DFT results

a-HfO₂/a-InGaZnO₄ stack, O atom (bonded to 1 H at 0.97 Å and 3 Hf at 2.21 to 2.41 Å; bonded to the added H; 2.9 Å into the amorphous HfO2 from the interface) at interstitial H (charge +1; 3.3 Å into the amorphous HfO2 from the interface) in a stack; HSE06 (remark: one small model of the interface); IAO partial charge on O in the ground state -0.76 e
alpha-Al₂O₃, Zn-Ca pair (Zn(Al)–Ca(Al)), charge -1, spin 1/2, about C1 symmetry, nucleus: Ca with 6 O at 2.08 to 2.34 Å, part of the defect, 4.11 Å from the atom with the most spin; DD-PBE0 on HSE06 geometries; ⁴³Ca nuclear quadrupole coupling constant -4.75 MHz; net unpaired spin inside the atomic Voronoi polyhedron 0.014 electrons